Task: estimate the r2SCAN result for cubic Fe₄Ni₆Pt₃ [I4̄3m].
Answer: shear modulus μ 63 GPa and E-modulus 173 GPa

Q: What does r2SCAN give for CoPdH2 [C2/m]?
A: The shear modulus μ is 41 GPa and the E-modulus is 111 GPa.

Q: What does r2SCAN+rVV10 give for olivine-type Mg₂GeS₄?
A: The shear modulus μ is 33 GPa and the E-modulus is 83 GPa.

Q: What does r2SCAN+rVV10 give for monoclinic Bi₃AsTe₃ [P2₁/m]?
A: The shear modulus μ is 18 GPa and the E-modulus is 45 GPa.

Q: What does r2SCAN give for LiBeSb [P63mc]?
A: The shear modulus μ is 51 GPa and the E-modulus is 118 GPa.

Q: What does r2SCAN give for monoclinic Ca₄MgHgAs₄ [P2₁]?
A: The shear modulus μ is 29 GPa and the E-modulus is 73 GPa.

Task: estimate the r2SCAN+rVV10 result for Cd3SeS2 [Fdd2].
Answer: shear modulus μ 16 GPa and E-modulus 43 GPa

Task: estimate the r2SCAN+rVV10 result for BiScSe [P4/nmm].
Answer: shear modulus μ 35 GPa and E-modulus 87 GPa

Q: What does r2SCAN give for cubic NaCu₂ [Fd3̄m]?
A: The shear modulus μ is 35 GPa and the E-modulus is 89 GPa.

Q: What does r2SCAN give for rhombohedral LiSbP₂S₆ [R3]?
A: The shear modulus μ is 8 GPa and the E-modulus is 22 GPa.

Task: estimate the r2SCAN result for trigonal Hf₄C₃Cl₂ [P3̄m1].
Answer: shear modulus μ 37 GPa and E-modulus 92 GPa

Task: estimate the r2SCAN result for cubic HfZr₂N₄ [Fd3̄m].
Answer: shear modulus μ 98 GPa and E-modulus 255 GPa

Q: What does r2SCAN give for Be2SiC2 [P42/nmc]?
A: The shear modulus μ is 204 GPa and the E-modulus is 456 GPa.

Q: What does r2SCAN give for orthorhombic LaGaO3 [Pnma]?
A: The shear modulus μ is 89 GPa and the E-modulus is 229 GPa.

Task: estimate the r2SCAN result for monoclinic CuGa₃P₂S₂ [Pm].
Answer: shear modulus μ 47 GPa and E-modulus 119 GPa

Task: estimate the r2SCAN+U result for rhombohedral Lu₃BiTi₄O₁₄ [R3̄m].
Answer: shear modulus μ 104 GPa and E-modulus 267 GPa